Calculated properties

thorium impurity at the CSL Σ5 (310)[001] symmetric tilt boundary in fcc iridium, one impurity atom per 0.94 nm² | PBEsol (remark: the same calculation in r2SCAN missed its lab check) | segregation energy at the preferred site with respect to the substitutional position in bulk Ir (negative = exothermic) -3.90 eV